HgGeH6 (Fm-3m)
functional: HSE06 hybrid DFT
average DOS within approximately ±0.2 eV of the Fermi level: 0.106 states/eV per atom